DFT results

Li2TaO3 [C2/m] by HSE06 with spin–orbit coupling => 900 K conductivity-to-relaxation-time ratio (undoped) 0.0012 ×10¹⁸ per Ω m s
nadorite (PbSbO2Cl), n-type conduction by HSE06 with spin–orbit coupling => (S²σ/τ)_max at T = 900 K subject to abs(S) ≥ 100 μV/K 12 ×10¹⁰ W/(m K² s)
Sr3Al2P4 [Pnnm, No. 58], calculated at 600 K by r2SCAN+rVV10 => lattice thermal conductivity along the a axis within a single 100 nm grain 1.2 W/m-K, b-axis lattice thermal conductivity of a single 100 nm grain 1.2 W/m-K, κ_L ∥ c (within one 100 nm grain) 2.6 W/m-K
BaBiRuO6 [P312, No. 149] by r2SCAN and HSE06 (remark: signs depend on the cell's orientation) => piezoelectric modulus d14 6.0 pC/N, piezoelectric modulus d22 5.6 pC/N
Y2MnCrO6 [P21/c], at 600 K by r2SCAN+U => median phonon mean free path for heat conduction 19 nm, thermal-conductivity-weighted median phonon group velocity 3.6 km/s, median relaxation time τ of the heat carriers 5.0 ps
Cu2Te2Se5 [C2/m, No. 12], holes by r2SCAN with spin–orbit coupling (remark: The undoped crystal's own electrons and holes change the coefficient by 10 μV/K or more up to 10²¹ per cm³ at 300 K, up to 10²¹ at 600 K and up to 10²¹ at 900 K, and the second set's often at heavier doping and lower temperature too. Those values hang on the overlap, and on giving electrons and holes the same relaxation time. r2SCAN can close a real gap) => Seebeck coefficient S at T = 600 K and doping concentration 1e+18 cm⁻³ 15 μV/K, Seebeck coefficient S at T = 600 K and doping concentration 1e+19 cm⁻³ 16 μV/K, Seebeck coefficient S at T = 600 K and doping concentration 1e+20 cm⁻³ 24 μV/K, Seebeck coefficient S at T = 600 K and doping concentration 1e+21 cm⁻³ 52 μV/K
eta-TiNi3 [P63/mmc] by r²SCAN => square root of the per-axis mean-square displacement (MSD) of Ti at 0 K 0.041 Å, square root of the per-axis mean-square displacement (MSD) of Ni at 0 K 0.039 Å
K2Cd(N3)4 [C2/m, No. 12] by r²SCAN => ε_∞ 2.65, lattice contribution to the static dielectric constant 3.59, RI 1.63, optical anisotropy Δn 0.446, reflectance R (hν < E_g) 0.057, optical polarizability 20.3 Å³ per formula unit
sodium orthogermanate [P-1, No. 2], calculated at 300 K by r²SCAN => lattice thermal conductivity along the a axis within a single 100 nm grain 2.7 W/m-K, b-axis lattice thermal conductivity of a single 100 nm grain 2.8 W/m-K, κ_L ∥ c (within one 100 nm grain) 2.8 W/m-K
C16H14K2N6O5 [C2, No. 5], holes by HSE06 with spin–orbit coupling (remark: The holes are so heavy that they may hop rather than move in bands, which the calculation assumes) => Seebeck coefficient S at T = 300 K and doping concentration 1e+18 cm⁻³ 714 μV/K, Seebeck coefficient S at T = 300 K and doping concentration 1e+19 cm⁻³ 516 μV/K, Seebeck coefficient S at T = 300 K and doping concentration 1e+20 cm⁻³ 317 μV/K, Seebeck coefficient S at T = 300 K and doping concentration 1e+21 cm⁻³ 119 μV/K
Ca5Si2N6 [C2/c] by r²SCAN => highest polar LO phonon frequency 946 cm⁻¹
Mn5CrO12 [C2/m, No. 12], calculated at 300 K by r2SCAN+U+rVV10 => median phonon mean free path for heat conduction 61 nm, thermal-conductivity-weighted median phonon group velocity 5.2 km/s, median relaxation time τ of the heat carriers 10 ps